DFT results

Task: estimate the r2SCAN meta-GGA result for Ag3(O2)F2 (space group C2/m).
Answer: O–O nearest-neighbor distance 1.36 Å, Ag–O nearest-neighbor distance 2.32 Å and Ag–F nearest-neighbor distance 2.44 Å

Task: estimate the r2SCAN meta-GGA result for Ga₄PtPdY₂ (space group Amm2).
Answer: volume 18.3 Å^3/atom